First-principles data

Al$_{3}$BP$_{3}$As [Pmm2] was studied in DFT-PBEsol, where its shear modulus (VRH average) equals 53.68 GPa, its E$_{VRH}$ equals 135.0 GPa, its Poisson's ratio (Voigt–Reuss–Hill average) equals 0.258, its Vickers hardness (empirical model) equals 8.106 GPa and its longitudinal wave speed c$_{L}$ in a polycrystal equals 7.507 km s⁻¹.

Within DFT (LDA), Ba$_{2}$ZnF$_{6}$ [P$\bar{3}$m1] (-1.5% uniaxial strain along [0001]) is found to have a computed energy band gap of 6.3 eV.

WRuRhPt [Pmmm] was studied in DFT-PBEsol, where its computed energy band gap equals 0.0 eV.

chalcopyrite MgGeAs$_{2}$ (at 2 GPa) was studied in evGW0@r2SCAN, where its computed minimum direct band gap equals 1.788 eV.

Within PBE0+SOC, Lu$_{3}$ScS$_{4}$F$_{4}$ [I4mm] is found to have a cell volume per atom of 15 Å³ per atom.

Ca2LaRuO6 [P-1, No. 2] was studied in B3PW91 (remark: not the ground state), where its magnetization M equals 0.3 μB/atom.

Within DFT-r2SCAN, PtPd$_{3}$Mn$_{4}$ [I4/mmm] (-3.6% uniaxial strain along [100], other dimensions held) is found to have an average nearest-neighbor distance of 2.650 Å, a minimum distance from Mn to its nearest neighbors of 2.648 Å and a d$_{max}$ from Mn to its first coordination shell of 2.841 Å.

Within PET-OMAD-S (machine-learned potential), BaSrAgBi [F$\bar{4}$3m] (+3% biaxial strain in the (111) plane) is found to have a strain-induced change in total energy of 10.21 meV atom⁻¹ and a mean biaxial stress (tension positive) of 1.580 GPa.

Within evGW0@PBEsol, In$_{2}$GaAl$_{3}$As$_{6}$ [P31m] is found to have a computed minimum direct band gap of 1.537 eV.

Within DFT-PBEsol, BaSrZn$_{2}$SiGe [P3m1] (remark: doubtful) is found to have a direction-averaged Drude plasma frequency of 2.271 eV and a c-axis resistivity–mean free path product of 136.3 10⁻¹⁶ Ω m².

Within r2SCAN+SOC, TaNbCo$_{3}$Cu [R3m] (-1.5% biaxial strain in the (0001) plane) is found to have a cell volume per atom of 12 Å³ per atom.

Within DFT (LDA), Cd$_{2}$Zn$_{2}$S$_{3}$Te [R3m] is found to have a shear modulus (VRH average) of 19.15 GPa, an E$_{VRH}$ of 52.23 GPa, an elastic tensor component C$_{11}$ of 92.65 GPa, an elastic tensor component C$_{12}$ of 47.27 GPa, an elastic tensor component C$_{13}$ of 43.78 GPa and an elastic tensor component C$_{33}$ of 122.0 GPa.